## hexagonal ordered CaCuAs0.5P0.5 (space group P-6m2)
DFT-r2SCAN results
shortest Cu–As distance: 2.36 Å
shortest Cu–P distance: 2.36 Å
shortest Ca–Cu distance: 3.06 Å

## monoclinic Na3IrCl7 (space group Cm)
r2SCAN+rVV10 shifted to the HSE06 gap results
refractive index n (λ → ∞): 1.84
high-frequency dielectric constant: 3.38
real part of the complex refractive index at 589 nm: 2.20
birefringence Δn at long wavelengths: 0.179
double refraction for 589 nm light: 0.782
absorption threshold for vertical transitions at α = 1 μm⁻¹: 1.43 eV